DFT results

| Crystal | Case | Functional | Harmonic isotopic shift Δν relative to ¹²C on ¹³C labeling of the defect's C atom [cm-1] |
|---|---|---|---|
| Si (silicon) | C interstitial paired with substitutional Al, charge 0, C2v symmetry, local vibrational mode: the 2nd highest of 3, shared by the defect's C and Al | r2SCAN meta-GGA | -21.2 |